DFT results

Calculations on the LaCl3⁻ + PH3 dissociation channel of gas-phase LaCl3(PH3)⁻ with ωB97M-V//ωB97X-D3(BJ) (remark: not checked against measurements) yield a D(0 K) of 0.24 eV. With ωB97M-V//ωB97X-D3(BJ), we obtain for the gas-phase dissociation InH3(NH3)⁺ (in loosely held pieces) → InH3 + NH3⁺ (remark: not checked against measurements) a D(0 K) of 2.84 eV. With ωB97M-V//ωB97X-D3(BJ), we obtain for the gas-phase dissociation HfH(NMe2)2⁺ → HfH(NMe2)⁺ + NMe2 (remark: not checked against measurements) a D(0 K) of 4.56 eV. With ωB97M-V//ωB97X-D3(BJ), we obtain for the gas-phase dissociation MoCpMe2⁻ → MoCpMe⁻ + CH3 (remark: not checked against measurements; a ground state's spin is unsure) a D(0 K) of 2.71 eV. Calculations on the gas-phase dissociation BCl2(OSiMe3)⁺ → BCl(OSiMe3)⁺ + Cl with ωB97M-V//ωB97X-D3(BJ) (remark: not checked against measurements) yield a D(0 K) of 1.29 eV. Calculations on the gas-phase dissociation ZrF4(C2H4)⁺ (in loosely held pieces) → ZrF4⁺ + C2H4 with ωB97M-V//ωB97X-D3(BJ) (remark: not checked against measurements) yield a D(0 K) of 4.01 eV. With ωB97M-V//ωB97X-D3(BJ), we obtain for the gas-phase dissociation Cu(acac)(SMe2)⁺ → Cu(SMe2)⁺ + acac (acac: acetylacetonato) (remark: not checked against measurements; the double hybrid and the other functionals disagree) a D(0 K) of 2.99 eV. With ωB97M-V//ωB97X-D3(BJ), we obtain for the gas-phase dissociation TaO(OMe)2⁺ → Ta(OMe)2 + O⁺ (remark: not checked against measurements; a ground state's spin is unsure) a D(0 K) of 14.02 eV. Calculations on the neutral loss of FeH(CO)2 from rearranged gaseous FeH2(CO)2⁺ yielding H⁺ with ωB97M-V//ωB97X-D3(BJ) (remark: not checked against measurements; a ground state's spin is unsure) yield a D(0 K) of 9.37 eV. With ωB97M-V//ωB97X-D3(BJ), we obtain for the gas-phase dissociation AlH2(NH2)⁺ → AlH(NH2)⁺ + H (remark: not checked against measurements) a D(0 K) of 0.95 eV. With ωB97M-V//ωB97X-D3(BJ), we obtain for the gas-phase dissociation NO3⁺ (in loosely held pieces) → NO2⁺ + O (parent molecule: the neutral radical of the nitrato ligand) (remark: not checked against measurements) a D(0 K) of 0.22 eV. Calculations on the gas-phase dissociation SbEt2⁻ → SbEt + C2H5⁻ with ωB97M-V//ωB97X-D3(BJ) (remark: not checked against measurements) yield a D(0 K) of 3.35 eV. With ωB97M-V//ωB97X-D3(BJ), we obtain for the gas-phase dissociation ScEtCl2⁻ (rearranged) → ScEtCl⁻ + Cl (remark: not checked against measurements) a D(0 K) of 5.61 eV. With ωB97M-V//ωB97X-D3(BJ), we obtain for the gas-phase dissociation Rh(CO)(CNMe)⁺ → Rh(CNMe)⁺ + CO (CNMe: methyl isocyanide) (remark: not checked against measurements; a ground state's spin is unsure) a D(0 K) of 1.26 eV. With ωB97M-V//ωB97X-D3(BJ), we obtain for gas-phase bond cleavage in MoOClI⁻ yielding MoClI + O⁻ (remark: not checked against measurements; unsure, as CCSD(T) disagrees) a D(0 K) of 7.36 eV. With ωB97M-V//ωB97X-D3(BJ), we obtain for gas-phase bond cleavage in TaO2Cl⁻ yielding TaOCl + O⁻ (remark: not checked against measurements; a ground state's spin is unsure; spin-contaminated; lacks the spin-orbit correction) a D(0 K) of 8.18 eV.